Calculated properties

Li4Ba2SrAs4 (Immm, #71) / r2SCAN / heat of formation: -1.12 eV atom⁻¹